{"compound": "wurtz-stannite Li2CdSiS4", "system": "300 K", "method": "DFT-r2SCAN", "phonon frequency below which 50% of the heat is carried for a grain size of 100 nm [cm⁻¹]": 46, "phonon frequency below which 90% of the heat is carried for a grain size of 100 nm [cm⁻¹]": 147}
{"compound": "MnZr(BO3)2", "space_group": "R-3", "system": "at 300 K", "method": "r2SCAN+U", "phonon frequency below which 50% of the heat is carried for a grain size of 100 nm [cm⁻¹]": 106, "phonon frequency below which 90% of the heat is carried for a grain size of 100 nm [cm⁻¹]": 236}
{"compound": "Sr3ScRhO6 (strontium scandium rhodium oxide)", "space_group": "R-3c", "system": "600 K", "method": "DFT-r2SCAN", "phonon frequency below which 50% of the heat is carried for a grain size of 100 nm [cm⁻¹]": 94, "phonon frequency below which 90% of the heat is carried for a grain size of 100 nm [cm⁻¹]": 290}
{"compound": "chalcopyrite BeGeN2", "system": "300 K", "method": "DFT-r2SCAN", "phonon frequency below which 50% of the heat is carried for a grain size of 100 nm [cm⁻¹]": 156, "phonon frequency below which 90% of the heat is carried for a grain size of 100 nm [cm⁻¹]": 445}
{"compound": "La2Br5 (lanthanum bromide)", "space_group": "P2_1/m", "system": "300 K", "method": "r2SCAN+rVV10", "phonon frequency below which 50% of the heat is carried for a grain size of 100 nm [cm⁻¹]": 38, "phonon frequency below which 90% of the heat is carried for a grain size of 100 nm [cm⁻¹]": 103}
{"compound": "melilite-type Sm2Be2GeO7", "system": "600 K", "method": "DFT-r2SCAN", "phonon frequency below which 50% of the heat is carried for a grain size of 100 nm [cm⁻¹]": 70, "phonon frequency below which 90% of the heat is carried for a grain size of 100 nm [cm⁻¹]": 313}
{"compound": "intermetallic BaCa2Bi2", "space_group": "P-3m1", "system": "600 K", "method": "r2SCAN+rVV10", "phonon frequency below which 50% of the heat is carried for a grain size of 100 nm [cm⁻¹]": 41, "phonon frequency below which 90% of the heat is carried for a grain size of 100 nm [cm⁻¹]": 67}
{"compound": "CuInAl4Se8 (copper indium aluminum selenide)", "space_group": "C2", "system": "600 K", "method": "DFT-r2SCAN", "phonon frequency below which 50% of the heat is carried for a grain size of 100 nm [cm⁻¹]": 40, "phonon frequency below which 90% of the heat is carried for a grain size of 100 nm [cm⁻¹]": 67}
{"compound": "SrTa2O6 (strontium tantalum oxide)", "space_group": "P4/mmm", "system": "300 K", "method": "DFT-r2SCAN", "phonon frequency below which 50% of the heat is carried for a grain size of 100 nm [cm⁻¹]": 131, "phonon frequency below which 90% of the heat is carried for a grain size of 100 nm [cm⁻¹]": 322}
{"compound": "cubic spinel Zn2GeO4", "space_group": "Fd-3m", "system": "600 K", "method": "DFT-r2SCAN", "phonon frequency below which 50% of the heat is carried for a grain size of 100 nm [cm⁻¹]": 91, "phonon frequency below which 90% of the heat is carried for a grain size of 100 nm [cm⁻¹]": 216}
{"compound": "SrCo2(PO4)2", "space_group": "P-1", "system": "300 K", "method": "r2SCAN+U", "phonon frequency below which 50% of the heat is carried for a grain size of 100 nm [cm⁻¹]": 50, "phonon frequency below which 90% of the heat is carried for a grain size of 100 nm [cm⁻¹]": 133}
{"compound": "LiMnFeO4 (lithium manganese iron oxide)", "space_group": "Imma", "system": "300 K", "method": "r2SCAN+U", "phonon frequency below which 50% of the heat is carried for a grain size of 100 nm [cm⁻¹]": 109, "phonon frequency below which 90% of the heat is carried for a grain size of 100 nm [cm⁻¹]": 266}